Calculated properties

Crystal & Symmetry & Functional & Remark & Structural energy difference ΔE relative to the bcc phase [meV atom⁻¹] \\
\hline
Rb & I4/mmm, No. 139 & HSE06 & doubtful: it includes the strain energy of another functional's geometry & 0.040 \\
Nb & Fd$\bar{3}$m, No. 227 & HSE06 & doubtful: it includes the strain energy of another functional's geometry & 125.0 \\